Q: What does G0W0 from r²SCAN + r²SCAN relaxation energies give for C on N's site in wurtzite AlN (P63mc) (remark: the host's gap may be too narrow; not converged with the cell's size; not checked against measurements)?
A: The (0/-1) defect level above the top of the valence band is 2.01 eV.

Task: estimate the HSE06 result for Si at the As position in gallium arsenide (remark: spin-orbit coupling matters here, and is left out; may be too deep; not checked against measurements).
Answer: (0/-1) defect level above the top of the valence band 0.18 eV and (0/-1) defect level below the bottom of the conduction band 1.17 eV
In the lab, GaAs (F-43m) shows a defect level above the valence band of 34.5 meV (for Si, acceptor on As site). In the lab, GaAs (zincblende, F-43m) shows a defect level above the valence band of 0.0345 eV (for Si, acceptor, As site).

Q: What does HSE06 give for Cr at the C position in 3C-silicon carbide (remark: less sure for a partly filled d or f shell; this method missed its lab check)?
A: The (+2/+1) defect level above the top of the valence band is 0.63 eV, the (+2/+1) defect level below the bottom of the conduction band is 1.60 eV, the (+1/0) defect level above the top of the valence band is 2.18 eV and the (+1/0) defect level below the bottom of the conduction band is 0.04 eV.
Measurements on SiC (4H, P63mc) find a defect level below the conduction band of 0.15 eV (for Cr, donor) and a defect level below the conduction band of 0.18 eV (for Cr, donor).

Q: What does r²SCAN with HSE06 band edges + a hydrogenic model with r²SCAN's band mass give for the Na interstitial in anatase titanium dioxide (I4_1/amd) (remark: a lower state may be missing; the host's gap is unsure)?
A: The (+1/0) defect level above the top of the valence band is 3.63 eV and the (+1/0) defect level below the bottom of the conduction band is 0.00 eV.

Task: estimate the DD-RSH-CAM result for Si at the Se position in alpha-arsenic triselenide (Wyckoff position 4e, coordinated by 2 As at 2.43 Å on average) (remark: a charge may not be stable).
Answer: (0/-1) defect level above the top of the valence band 1.30 eV, (0/-1) defect level below the bottom of the conduction band 0.89 eV, (-1/-2) defect level above the top of the valence band 1.31 eV and (-1/-2) defect level below the bottom of the conduction band 0.88 eV

Task: estimate the DD-RSH-CAM result for Sr at the Y position in C-type yttrium oxide (Wyckoff 8a site, 6-fold coordinated by O, mean neighbour distance 2.28 Å) (remark: a lower state may be missing; the host's gap may be too wide; this method missed its lab check).
Answer: (0/-1) defect level above the top of the valence band 1.91 eV and (0/-1) defect level below the bottom of the conduction band 5.17 eV

Q: What does HSEsol give for Li at the Zn position in IGZO (P2/m) (ordered cation sublattice, most stable configuration taken separately for each charge state) (remark: not checked against measurements)?
A: The (+1/0) defect level above the top of the valence band is 0.12 eV, the linear pressure coefficient of ε(+1/0) − E_VBM is -17 meV/GPa and the shift per unit pressure of the (+1/0) trap depth measured from the conduction band edge, EC − ET is 40 meV/GPa.

Q: What does G0W0 from r²SCAN + r²SCAN+rVV10 relaxation energies give for Ce on W's site in 2H-WS2 (P63/mmc) (remark: not converged with the cell's size; less sure for a partly filled d or f shell; a lower state may be missing; not checked against measurements)?
A: The (0/-1) defect level above the top of the valence band is 0.34 eV.

Q: What does r2SCAN give for a pair made of Si at the Hf position and C at the O position in ordered Hf0.5Zr0.5O2 (Pc) (atomically ordered alloy, global-minimum geometry for each charge state q) (remark: its two charges lie on unlike sites or axes; not checked against measurements)?
A: The (+2/+1) defect level above the top of the valence band is 2.49 eV, the linear pressure coefficient of ε(+2/+1) − E_VBM is 39 meV/GPa and the shift per unit pressure of the (+2/+1) trap depth measured from the conduction band edge, EC − ET is -26 meV/GPa.

Task: estimate the DD-RSH-CAM result for Mo at the Li position in ferroelectric lithium niobate (R3c) (remark: less sure for a partly filled d or f shell; a charge may not be stable).
Answer: (0/-1) defect level above the top of the valence band 5.35 eV and (0/-1) defect level below the bottom of the conduction band 0.94 eV

Q: What does r²SCAN with HSE06 band edges give for interstitial O in alpha-Si3N4 (P31c) (remark: a lower state may be missing; the host's gap may be too narrow)?
A: The (+1/0) defect level above the top of the valence band is 1.02 eV, the (+1/0) defect level below the bottom of the conduction band is 5.11 eV, the (0/-2) defect level above the top of the valence band is 2.65 eV and the (0/-2) defect level below the bottom of the conduction band is 3.48 eV.

Q: What does r²SCAN with HSE06 band edges give for Mo at the B position in c-boron nitride (remark: less sure for a partly filled d or f shell; an unsure finite-size correction; the host's gap may be too narrow)?
A: The (+2/+1) defect level above the top of the valence band is 0.82 eV and the (+2/+1) defect level below the bottom of the conduction band is 4.97 eV.

Q: What does r2SCAN give for a Hf-site vacancy in monoclinic hafnium oxide (net magnetization 1 μB (q = -1), 0 μB (q = -2), metastable geometry for q = -2) (remark: one charge is never the lowest (negative U); this method missed its lab check)?
A: The (-1/-2) defect level above the top of the valence band is 1.58 eV and the (-1/-2) defect level below the bottom of the conduction band is 3.01 eV.

Task: estimate the r²SCAN with HSE06 band edges result for Mo at the La position in hexagonal lanthanum oxide (remark: less sure for a partly filled d or f shell; r2SCAN misplaces the host's 4f levels; a charge may not be stable; the host's gap may be too narrow).
Answer: (-2/-3) defect level above the top of the valence band 5.14 eV and (-2/-3) defect level below the bottom of the conduction band 0.14 eV

Q: What does rev-vdW-DF2 give for a neighbouring pair of Se vacancies, one in the top and one in the bottom Se sublayer, in free-standing monolayer 1T-ZrSe2 (remark: a shallow level, mostly set by the cell's size; depends on the cell's size; an unsure charge correction; its spin or shape changed in this method; such values missed their lab check)?
A: The (+2/+1) defect level above the top of the valence band is 0.08 eV, the (+2/+1) defect level below the bottom of the conduction band is 0.38 eV and the CTL (+2/+1) w.r.t. vacuum is -5.69 eV.

Q: What does HSE06 give for interstitial B in wurtzite CdSe (P63mc) (remark: a lower state may be missing; spin-orbit coupling matters here, and is left out; this method missed its lab check)?
A: The (+3/+1) defect level above the top of the valence band is 1.09 eV and the (+3/+1) defect level below the bottom of the conduction band is 0.49 eV.

Q: What does HSE06 give for the Al interstitial in sinoite (disilicon dinitride oxide) (remark: a lower state may be missing; the guest may have taken a host atom's site; the host's gap may be too narrow; this method missed its lab check)?
A: The (+1/0) defect level above the top of the valence band is 4.01 eV, the (+1/0) defect level below the bottom of the conduction band is 2.58 eV, the (0/-1) defect level above the top of the valence band is 4.48 eV, the (0/-1) defect level below the bottom of the conduction band is 2.11 eV, the (-1/-2) defect level above the top of the valence band is 5.31 eV and the (-1/-2) defect level below the bottom of the conduction band is 1.29 eV.

Task: estimate the rev-vdW-DF2 result for Sn-for-Ge substitution in suspended single-layer GeSe with puckered (phosphorene-like) structure (remark: an unsure charge correction; such values missed their lab check).
Answer: (0/-2) defect level above the top of the valence band 1.75 eV, (0/-2) defect level below the bottom of the conduction band -0.56 eV and CTL (0/-2) w.r.t. vacuum -2.96 eV

Task: estimate the HSE06 result for substitutional Bi on the Mo site in freestanding 2H-MoS2 monolayer (remark: such values missed their lab check).
Answer: (+1/0) defect level above the top of the valence band 0.26 eV, (+1/0) defect level below the bottom of the conduction band 1.96 eV, CTL (+1/0) w.r.t. vacuum -6.11 eV, (0/-1) defect level above the top of the valence band 1.15 eV, (0/-1) defect level below the bottom of the conduction band 1.07 eV and CTL (0/-1) w.r.t. vacuum -5.23 eV

Q: What does r2SCAN give for O at the F position in cubic calcium fluoride (lowest formation energy configuration for each q) (remark: not checked against measurements)?
A: The (0/-1) defect level above the top of the valence band is 3.08 eV, the linear pressure coefficient of ε(0/-1) − E_VBM is 21 meV/GPa and the shift per unit pressure of the (0/-1) trap depth measured from the conduction band edge, EC − ET is 46 meV/GPa.

Task: estimate the r²SCAN with HSE06 band edges + a hydrogenic model with r²SCAN's band mass result for Sb at the Si position in zincblende Ge0.5Si0.5 (remark: this method missed its lab check).
Answer: (+1/0) defect level above the top of the valence band 1.07 eV and (+1/0) defect level below the bottom of the conduction band 0.02 eV

Task: estimate the r²SCAN+rVV10 result for a vacancy of Se beside a vacancy of Se in the same plane in free-standing monolayer GaSe (remark: such values missed their lab check).
Answer: (0/-1) defect level above the top of the valence band 1.41 eV, (0/-1) defect level below the bottom of the conduction band 1.18 eV, CTL (0/-1) w.r.t. vacuum -4.67 eV, (-1/-2) defect level above the top of the valence band 2.35 eV, (-1/-2) defect level below the bottom of the conduction band 0.24 eV and CTL (-1/-2) w.r.t. vacuum -3.73 eV

Task: estimate the HSE06 result for a pair made of the Ni interstitial and S on a lattice site in silicon (net magnetization 1 μB (q = +1), 0 μB (q = 0), metastable geometry for q = +1) (remark: it has rearranged away from the named sites).
Answer: (+1/0) defect level above the top of the valence band 0.51 eV and (+1/0) defect level below the bottom of the conduction band 0.63 eV

Q: What does r2SCAN give for O on a lattice site in germanium (lowest formation energy configuration for each q)?
A: The (0/-1) defect level above the top of the valence band is 0.16 eV, the linear pressure coefficient of ε(0/-1) − E_VBM is 12 meV/GPa and the shift per unit pressure of the (0/-1) trap depth measured from the conduction band edge, EC − ET is 35 meV/GPa.
Experimentally, Ge (Fd-3m) has a defect level above the valence band of 0.3 eV (for O, acceptor (0/-), substitutional).